single interstitial Ag atom in a-In₂O₃, averaged over the lowest-energy site in each cell
functional: DD-PBE0 on r2SCAN geometries
remark: not checked against measurements; a learned potential made the glass
(2+/+) charge transition level above the VBM: 1.37 eV

cubic diamond (C), substitutional N dopant, total spin moment of 0 μB in the +1 charge state and 1 μB in the 0 charge state
functional: HISS
remark: this method missed its lab check
(+/0) charge transition level above the VBM: 3.75 eV
(+/0) charge transition level below the CBM: 2.27 eV
measured: C (diamond, Fd-3m): defect level below the conduction band 1.7 eV (for N, donor, deep level)

rutile GeO2 (P42/mnm), Pt on Ge's site
functional: DD-RSH-CAM
remark: spin-orbit coupling matters here, and is left out; less sure for a partly filled d or f shell; the host's gap may be too wide
(+/0) charge transition level above the VBM: 1.06 eV
(+/0) charge transition level below the CBM: 4.13 eV

stibnite Sb2S3 (Pnma), Mo on Sb's site, on the 4c site with 5 S neighbours at a mean 2.70 Å
functional: DD-RSH-CAM
remark: less sure for a partly filled d or f shell; a charge may not be stable
(3+/2+) charge transition level above the VBM: 0.29 eV
(3+/2+) charge transition level below the CBM: 1.53 eV
(2+/+) charge transition level above the VBM: 0.41 eV
(2+/+) charge transition level below the CBM: 1.40 eV
(+/0) charge transition level above the VBM: 0.53 eV
(+/0) charge transition level below the CBM: 1.28 eV